Simulation summary

PBEsol predicts that amorphous Mo65O35 (melt-quenched) (remark: a learned potential made the glass) has a shortest distance from O to the nearest O of 2.29 Å, a shortest distance from O to the nearest Mo of 1.84 Å and a shortest distance from Mo to the nearest Mo of 2.28 Å.

PBEsol predicts that O atoms randomly occupying interstitial sites in tetragonal copper dialuminide (CuAl2) [I4/mcm] (concentration of 11.9 per 100 host sites) (remark: a cell changed shape, which a film might not allow) has a shortest distance from O to the nearest O of 4.38 Å, a shortest distance from O to the nearest Cu of 3.07 Å, a shortest distance from O to the nearest Al of 1.87 Å, a shortest distance from Cu to the nearest Cu of 2.34 Å, a shortest distance from Cu to the nearest Al of 2.47 Å and a shortest distance from Al to the nearest Al of 2.61 Å.

PBEsol gives randomly distributed substitutional O on N sites in cubic titanium(III) nitride (TiN) [Fm-3m] (12.0 defects per 100 lattice sites, i.e. 24% of the N sublattice) a shortest distance from O to the nearest O of 2.88 Å, a shortest distance from O to the nearest N of 2.91 Å, a shortest distance from O to the nearest Ti of 2.08 Å, a shortest distance from N to the nearest N of 2.94 Å, a shortest distance from N to the nearest Ti of 1.98 Å and a shortest distance from Ti to the nearest Ti of 2.75 Å.

PBEsol predicts that O atoms randomly occupying interstitial sites in tetragonal moly disilicide (MoSi2) [I4/mmm] (concentration of 3.2 per 100 host sites) has a shortest distance from O to the nearest O of 2.33 Å, a shortest distance from O to the nearest Mo of 2.02 Å, a shortest distance from O to the nearest Si of 1.65 Å, a shortest distance from Mo to the nearest Mo of 3.01 Å, a shortest distance from Mo to the nearest Si of 2.41 Å and a shortest distance from Si to the nearest Si of 2.33 Å.

PBEsol predicts that O atoms randomly occupying interstitial sites in cubic nickel monoaluminide (NiAl) [Pm-3m] (concentration of 11.8 per 100 host sites) has a shortest distance from O to the nearest O of 2.37 Å, a shortest distance from O to the nearest Al of 1.75 Å, a shortest distance from O to the nearest Ni of 1.86 Å, a shortest distance from Al to the nearest Al of 2.65 Å, a shortest distance from Al to the nearest Ni of 2.24 Å and a shortest distance from Ni to the nearest Ni of 2.32 Å.

PBEsol predicts that O atoms randomly occupying interstitial sites in cubic IrAl [Pm-3m] (concentration of 11.8 per 100 host sites) (remark: a cell changed shape, which a film might not allow; not fully relaxed) has a shortest distance from O to the nearest O of 2.33 Å, a shortest distance from O to the nearest Al of 1.77 Å, a shortest distance from O to the nearest Ir of 1.96 Å, a shortest distance from Al to the nearest Al of 2.67 Å, a shortest distance from Al to the nearest Ir of 2.30 Å and a shortest distance from Ir to the nearest Ir of 2.67 Å.